Computed values

Crystal	Symmetry	System	Method	Remark	Result	expt.
Cs2IrF6	Fm-3m	+2% biaxial strain in the (111) plane	vdW-DF-C09	-	density of states within about 0.2 eV of the Fermi energy 0.914 states/eV per atom; spin polarization P close to the Fermi level -97.74 %; maximum site-projected spin moment 0.668 μB	-
CGe13Si2	P3m1	-1% biaxial strain in the (0001) plane	DFT-PBEsol	-	density of states within about 0.4 eV of the Fermi energy 0.092 states/eV per atom; energy relative to the unstrained structure 2.612 meV atom⁻¹; average in-plane stress (σxx + σyy)/2 (tensile > 0) -1.913 GPa	-
Cs2NaO4Sb	I-4	-	PET-OMat-S (machine-learned potential)	-	mean atomic volume 23 Å3/atom	-
LiRu3Y2	R-3m	-	BEEF-vdW	-	density of states within about 0.2 eV of the Fermi energy 1.170 states/eV per atom	-
Fe8MnNi	P3m1	-	DFT-PBEsol	-	mean atomic volume 10 Å3/atom	-
Au3CoNi12	P4/mmm	-	DFT-PBEsol	-	frequency of the lowest Γ-point optical mode (negative values denote imaginary frequencies) 66.01 cm⁻¹	-
Sc2Se3	Pnma	-	hybrid DFT (HSE06)	-	calculated minimum direct band gap 0.944 eV; median optical excitation energy 4.357 eV	Sc2Se3 (Fddd): band gap = 2.13 eV
CdCoSe2	P-4m2	-	r2SCAN+rVV10	not the ground state	magnetization M 0.8 μB per atom	-
AlAuTa2	I4/mmm	-	hybrid DFT (HSE06)	-	density of states within about 0.2 eV of the Fermi energy 0.344 states/eV per atom; mean carrier speed at the Fermi energy 6.972 10⁵ m/s	-
AuNiSn	P-62m	-	DFT-PBEsol	-	density of states within about 0.2 eV of the Fermi energy 0.530 states/eV per atom	-
CdGeTe	P3m1	-	DFT (LDA)	-	frequency of the lowest Γ-point optical mode (negative values denote imaginary frequencies) 83.11 cm⁻¹	-
Rh2V	I4/mmm	-	DFT-PBEsol	-	ΔHf -0.3 eV atom⁻¹	-
Co4FePd	Cm	-	MACE-MPA-0 (machine-learned potential)	-	frequency of the lowest Γ-point optical mode (negative values denote imaginary frequencies) 100.1 cm⁻¹	-
AsB2Sb	R3m	on the lattice of B2PSb	hybrid DFT (HSE06)	-	calculated minimum direct band gap 2.201 eV	-
Al2CuNi2Rh	Amm2	-	DFT-PBEsol	-	density of states within about 0.2 eV of the Fermi energy 0.494 states/eV per atom	-
Fe4IrTi	F-43m	spins parallel	r2SCAN+SOC	-	density of states within about 0.2 eV of the Fermi energy 0.844 states/eV per atom; maximum site-projected spin moment 2.479 μB; magnitude of the largest atomic orbital magnetic moment 0.113 μB	-